r2SCAN+SOC predicts that TaNbMoP3 in Amm2 has a density of states within about 0.2 eV of the Fermi level of 0.286 states/eV per atom. PBEsol predicts that an InSn2(001) slab in I4/mmm, tetragonal (film 14.7 angstroms in thickness) has a surface energy of 0.48 J/m². HSE06 gives Sn at the In position in indium monotelluride in Fm-3m, cubic (1 out of 16) a substitution energy of 0.29 eV. vdW-DF3-opt1 gives Bi substituting for Sn (site 4 of 6) in Sn2GeSi in Pm (1 in 12) a density of states within about 0.4 eV of the Fermi level of 0.170 states/eV per atom. HSE12s predicts that the (100) surface of SrZn2AlSi in I4mm (8.5 Å film) (remark: doubtful: it includes the strain energy of another functional's geometry) has a surface energy of 0.94 J/m². PET-OMAD-S (machine-learned potential) predicts that Cd at the Pd position in Au2PdSn in I-4m2, tetragonal (1 out of 8) has a substitution energy of 0.41 eV. HLE17 predicts that a sheet of SnHgSe2 in R3m, rhombohedral (1-layer slab) (remark: doubtful) has an ionization energy of 6.38 eV. LDA gives a neutral Si-on-Rh antisite in Ti2RhSi2 in P4/mbm (30-atom cell, from the pure elements) (remark: doubtful: it includes the strain energy of another functional's geometry) a formation energy of 2.36 eV. HISS predicts that Ni4AlGe in Pmc21, orthorhombic has a density of states within about 0.4 eV of the Fermi level of 0.260 states/eV per atom. r²SCAN gives a FeCoNi3(110) slab in Cmcm, orthorhombic (film 13.8 angstroms in thickness) a density of states within about 0.2 eV of the Fermi level of 0.735 states/eV per atom, a spin polarisation near the Fermi level of -60.91 % and a largest spin moment on one atom of 3.209 μB. PBEsol gives a neutral missing K atom in RbKAuSb in P21/m, monoclinic (32 atoms/cell) (remark: doubtful: the result may have an error that comes from the set-up or the analysis) a largest spin moment on one atom of 0.034 μB. r²SCAN gives Sc4C2SSe in Amm2, orthorhombic a volume of 15.9 Å³ per atom. HSE06 predicts that a neutral missing Ti atom in Sr3ScTi2O9 in P-3m1, trigonal (30 atoms per supercell, pure elements as reference) (remark: doubtful: it includes the strain energy of another functional's geometry) has a formation energy of 20.26 eV. PBEsol predicts that the (110) surface of PtGaAl4 in I41/amd (8.4 Å film) has a work function of 4.58 eV. rMS-RPBEl gives the (110) surface of Ti2FeIr in Fm-3m (6.4 Å film) (remark: doubtful) a density of states within about 0.2 eV of the Fermi level of 0.800 states/eV per atom, a spin polarisation near the Fermi level of -12.75 % and a largest spin moment on one atom of 1.581 μB. PBEsol gives a PtAuGa2(110) slab in Pmc21, orthorhombic (film 9.3 angstroms in thickness) a density of states within about 0.2 eV of the Fermi level of 0.343 states/eV per atom.